Computed values

1. Al4P3Bi (space group R3m): HSE12s+SOC computed band gap 0.00 eV
2. Ca₄PCl₅ (space group C2/m), under uniaxial strain of +1% in the [100] direction: HSE06 hybrid DFT computed smallest direct gap 2.857 eV
3. Tl₃NaBr₄ (space group Cmmm), under uniaxial strain of +3% in the [010] direction: r2SCAN0+SOC (remark: doubtful: the k-points may have missed a band edge, or a crossing of bands) computed band gap 3.42 eV
4. BiInCdMg (space group Pmmm), under uniaxial strain of -0.8% in the [001] direction: HSE06 hybrid DFT volume 25.6 Å³/atom